Calculated properties

Zr2TiRh3 (Immm), (001) surface, 7.3 Å film / DFT-HSE06 (remark: doubtful: it includes the strain energy of another functional's geometry) / surface energy 1.7 J/m2
Ti3Nb2VN6 (Pmm2), Sb substituting for Nb (site 1 of 2), 1 in 8 / DFT-PBEsol / density of states within about 0.4 eV of the Fermi level 0.465 states/eV per atom